First-principles data

Within DFT-HSE06, a (100)-oriented ScZrTaO$_{6}$ surface (P4$_{2}$nm) (t$_{film}$ = 4.8 Å) is found to have a calculated band gap of 5.5 eV.

ZrTiMo$_{2}$Ge$_{2}$ (Pmn2$_{1}$) was studied in mBEEF, where its calculated band gap equals 0.0 eV.

a (11-20)-oriented La$_{2}$CoNiO$_{6}$ surface (R-3) (t$_{film}$ = 8.1 Å) was studied in DFT-r2SCAN, where its calculated band gap equals 0.0 eV.

Within DFT-r2SCAN, a (010)-oriented MnFe$_{2}$Co$_{2}$ surface (Fmmm) (t$_{film}$ = 7.9 Å) is found to have a calculated band gap of 0.0 eV.

a (11-20)-oriented FeCo$_{3}$Pd$_{2}$ surface (P3m1) (t$_{film}$ = 7.8 Å) was studied in HSEsol, where its calculated band gap equals 0.0 eV.

a (11-20)-oriented La$_{6}$RhCo$_{2}$ surface (P-31m) (t$_{film}$ = 13.9 Å) was studied in DFT-HSE06, where its calculated band gap equals 0.0 eV.

Within BLYP+D3, a (010)-oriented InGa$_{3}$P$_{2}$As$_{2}$ surface (Cm) (t$_{film}$ = 8.0 Å) is found to have a calculated band gap of 1.3 eV.

BiSe$_{2}$Cl$_{4}$ (P-1) was studied in HSE06+D3, where its calculated band gap equals 1.8 eV.

Within HISS, Fe2Co2PtNi (P-3m1) is found to have a calculated band gap of 0.0 eV.

A slab model of the (110) surface of La$_{2}$AuCu (roughly 8 angstroms thick, using the ordered phase's crystallographic axes, outermost gold atoms replaced by silver) was studied in DFT-HSE06, where its calculated band gap equals 0.0 eV.

Within r²SCAN+SOC, a (10-10)-oriented La$_{3}$Ir$_{2}$PtSn$_{3}$ surface (P-62m) (t$_{film}$ = 6.5 Å) is found to have a calculated band gap of 0.0 eV.

Within MS2, Hf$_{3}$Zr$_{3}$CoIn$_{2}$ (P-62m) is found to have a calculated band gap of 0.0 eV.

Within DFT-HSE06, a slab model of the (100) surface of Fe$_{4}$Ni$_{5}$ (~11 Å slab cut parallel to {110} of the cubic parent structure, with Ru occupying the outermost Fe sites) is found to have a calculated band gap of 0.0 eV.

Ba$_{3}$SrSb$_{4}$O$_{14}$ (Amm2) was studied in AM05, where its calculated band gap equals 0.0 eV.

Within B1WC, CsNa$_{2}$TaS$_{4}$ (I-42m) is found to have a calculated band gap of 3.6 eV.

Within DFT-HSE06, the (110) surface of AuSnBi (F-43m) (4.8 Å film) is found to have a calculated band gap of 0.0 eV.

Within DFT-HSE06, the (010) surface of AgIn5 (Cmmm) (19.6 Å film) is found to have a calculated band gap of 0.0 eV.

YScPt$_{2}$Ag$_{2}$ (Pm) was studied in HSE12+SOC, where its calculated band gap equals 0.0 eV.

Within r²SCAN-L, the (100) surface of YbRu2Ge2 (I4/mmm) (8.4 Å film) (remark: 4f levels left out) is found to have a calculated band gap of 0.0 eV.

Within r²SCAN+D3(BJ), a (11-20)-oriented ZnGaAsS surface (R3m) (t$_{film}$ = 13.7 Å) is found to have a calculated band gap of 1.9 eV.

Mg$_{2}$AlGa$_{3}$O$_{8}$ (Cm) was studied in GW (G₀W₀@HSE06), where its calculated band gap equals 5.9 eV.

Sc$_{2}$CoAs (Amm2) was studied in DFT-HSE06, where its calculated band gap equals 0.0 eV.

a (101)-oriented Fe$_{8}$Si surface (I4/mmm) (t$_{film}$ = 9.3 Å) was studied in DFT-PBEsol, where its calculated band gap equals 0.0 eV.

Within DFT-HSE06, YCuSe$_{2}$ (P3m1) is found to have a calculated band gap of 2.1 eV.